A nearest-neighbor Cl_S–H_i pair in zincblende ZnS (charge state 0, C_2v symmetry) was studied in HSE06 at r2SCAN's lattice, where its average distance between the defect H and its 2 neighbouring Zn atoms in a supercell of 64 lattice sites sampled at a single k-point equals 1.705 angstrom and its average distance between the defect Cl and its 2 neighbouring Zn atoms in a supercell of 64 lattice sites sampled at a single k-point equals 2.356 angstrom.